Simulation summary

Q: What does RPBE give for a dangling bond on a Ge atom back-bonded to three O atoms near the interface between nitrided GeO₂ and Ge(001) (5.1 Å into the amorphous GeO2 from interface 1, total charge 0, reaction: Ge• + H2O → Ge-OH + H) (remark: one path at one site in one model; the released atom ends up bonded, not free; not checked against measurements)?
A: The energy change from the isolated neutral dangling bond and gaseous H₂O to the initial state is 0.22 eV, the relative energy of the transition state (zero: separated neutral dangling bond and H₂O gas molecule) is 1.95 eV and the ΔEFS vs. DB⁰ + H₂O(g) is 0.56 eV.